Computed values

[HSE06] monoclinic HfO2 (P21/c), S on O's site next to interstitial O: E_b for (S_O–O_i)⁻² formed from S_O⁰ + O_i⁻² (isolated defects minus complex) = 0.57 eV